Calculated properties

formula	symmetry	theory	remark	result
Co2Al2Cr7S16	R3m	DFT (r2SCAN)	-	maximum magnetic moment on an individual atom 2.68 Bohr magnetons; spontaneous magnetization 0.00 T; energy gain of the FM state over the most stable alternative spin configuration -17 meV per magnetic atom
K2Mn3S4	Ibam, no. 72	r2SCAN+rVV10	-	maximum magnetic moment on an individual atom 4.05 Bohr magnetons; spontaneous magnetization 0.00 T; energy gain of the FM state over the most stable alternative spin configuration -336 meV per magnetic atom
Tl2ReF6	P-3m1	DFT (r2SCAN)	-	maximum magnetic moment on an individual atom 1.48 Bohr magnetons; spontaneous magnetization 0.00 T; energy gain of the FM state over the most stable alternative spin configuration -1 meV per magnetic atom
Mn4Si	C2/m	DFT (r2SCAN)	-	maximum magnetic moment on an individual atom 3.34 Bohr magnetons; spontaneous magnetization 0.00 T; absolute spin polarisation at the Fermi level 0.0 %; energy gain of the FM state over the most stable alternative spin configuration -166 meV per magnetic atom
Eu2MgF6	I4/mmm	DFT (r2SCAN)	the magnetic order is undecided	maximum magnetic moment on an individual atom 6.77 Bohr magnetons; spontaneous magnetization 1.37 T; energy gain of the FM state over the most stable alternative spin configuration 0.0 meV per magnetic atom
K2MoF6	I4/mmm, no. 139	DFT (r2SCAN)	-	maximum magnetic moment on an individual atom 1.05 Bohr magnetons; spontaneous magnetization 0.00 T
FeO(OH)·H2O	P21	r2SCAN+U+rVV10	-	maximum magnetic moment on an individual atom 3.93 Bohr magnetons; spontaneous magnetization 0.00 T; energy gain of the FM state over the most stable alternative spin configuration -145 meV per magnetic atom
RbCrCl3	C2/c	DFT (PBE)	-	maximum magnetic moment on an individual atom 3.30 Bohr magnetons; spontaneous magnetization 0.00 T; energy gain of the FM state over the most stable alternative spin configuration -51.3 meV per magnetic atom
LiOs2O6	P42/mnm	DFT (r2SCAN)	-	maximum magnetic moment on an individual atom 0.41 Bohr magnetons; spontaneous magnetization 0.00 T; absolute spin polarisation at the Fermi level 0.0 %; energy gain of the FM state over the most stable alternative spin configuration -7.4 meV per magnetic atom
Ba2MoO4	I4/mmm, no. 139	DFT (r2SCAN)	-	maximum magnetic moment on an individual atom 0.91 Bohr magnetons; spontaneous magnetization 0.00 T; absolute spin polarisation at the Fermi level 0.0 %; energy gain of the FM state over the most stable alternative spin configuration -59 meV per magnetic atom
CoFeSeS3	Pm, no. 6	DFT (r2SCAN)	-	maximum magnetic moment on an individual atom 1.12 Bohr magnetons; spontaneous magnetization 0.13 T; absolute spin polarisation at the Fermi level 100 %; energy gain of the FM state over the most stable alternative spin configuration 20 meV per magnetic atom
Gd2Cu9Al8	R-3m, no. 166	DFT (r2SCAN)	-	maximum magnetic moment on an individual atom 7.14 Bohr magnetons; spontaneous magnetization 0.00 T; absolute spin polarisation at the Fermi level 0.0 %; energy gain of the FM state over the most stable alternative spin configuration -5 meV per magnetic atom
CrAl8	P63/mcm, no. 193	DFT (r2SCAN)	-	maximum magnetic moment on an individual atom 2.83 Bohr magnetons; spontaneous magnetization 0.00 T; absolute spin polarisation at the Fermi level 0.0 %; energy gain of the FM state over the most stable alternative spin configuration -104 meV per magnetic atom
KMn2NS	I4mm, no. 107	r2SCAN+rVV10	-	maximum magnetic moment on an individual atom 3.45 Bohr magnetons; spontaneous magnetization 0.00 T
Rb5Ni2Pd3F15	R-3m, no. 166	r2SCAN+U	-	maximum magnetic moment on an individual atom 1.69 Bohr magnetons; spontaneous magnetization 0.00 T; energy gain of the FM state over the most stable alternative spin configuration -287 meV per magnetic atom
Li3FeSb2	I-42d, no. 122	DFT (r2SCAN)	-	maximum magnetic moment on an individual atom 3.38 Bohr magnetons; spontaneous magnetization 0.00 T; energy gain of the FM state over the most stable alternative spin configuration -368 meV per magnetic atom